Simulation summary

Formula & Space group & System & Theory & Remark & Result \\
\hline
SSb$_{5}$Sr$_{8}$ & I-4, No. 82 & neutral native Sr interstitial (Sr$_{i}$), 28-atom simulation cell, with respect to the elemental phases & BEEF-vdW & doubtful: it includes the strain energy of another functional's geometry & defect formation energy 0.42 eV \\
InMgRh$_{2}$ & Fm-3m, No. 225 & Pt-for-Rh substitution (Pt$_{Rh}$), 1-in-16 replacement & MGGAC & - & density of states within about 0.4 eV of the Fermi level 0.296 states/eV per atom \\
UCu2P2 & P-3m1 & (11-20) surface, 5.8 Å film & HSE06 & - & largest spin moment on one atom 1.995 μB \\
CoNi3Cu2Al6 & Amm2 & - & BLYP & - & density of states within about 0.4 eV of the Fermi level 0.383 states/eV per atom \\